Calculated properties

DFT-HSE06 gives an Al self-interstitial (Al_i) in corundum (Al2O3) (charge 0, spin 1/2, about C3 symmetry, nucleus: Al with 3 O at 1.81 Å, part of the defect and with the most spin) (remark: the state is in doubt) a quadrupole coupling eQVzz/h of ²⁷Al of 5.11 MHz, a field-gradient asymmetry η of 0.00, a net spin on the atom (in its Voronoi cell) of 0.321 electrons, a net s spin on the atom (in its PAW sphere) of 0.075 electrons, a net p spin on the atom (in its PAW sphere) of 0.081 electrons and a net d spin on the atom (in its PAW sphere) of 0.038 electrons.